| crystal | symmetry | case | method | remark | result |
|---|---|---|---|---|---|
| SrGe2SiS5 | Cm | - | PBE | - | harmonic average of the effective mass of holes over crystal directions 0.699 m_0 |
| LaPd3Se4 | #223 | - | PBE | - | heat of formation -0.85 eV/atom |
| Si3Ge2C3 | #35 | +1.5% (001) biaxial strain, out-of-plane dimension fixed | PBE | doubtful: the gap is so narrow that the bands may be crossed or inverted | calculated Eg 0.05 eV |
| Bi4Sb2Te9 | #12 | - | PBE+D3(BJ) | - | volume 32.9 Å^3/atom |